Simulation summary

1. (111) face of silicon with every top atom singly terminated by hydrogen and a subsequent HCl loading of 3.5 nm⁻², recoil ejection of SiCl3 from the surface, SiCl3 with 1 Si-Si bond to the surface given a translational kick straight out along the normal, its Si starting 1.10 Å under the highest atom, in a 1.15 nm² cell at 0 K: r2SCAN meta-GGA (remark: this method missed its lab check on differences between elements' cohesive energies) frozen-atom removal energy (to take neutral SiCl3 far away with every atom frozen) 2.79 eV